Simulation summary

1. Cu2Ge3O8 (space group C2/m): r2SCAN+U density 5.87 g/cm³, energy above competing phases 61 meV/atom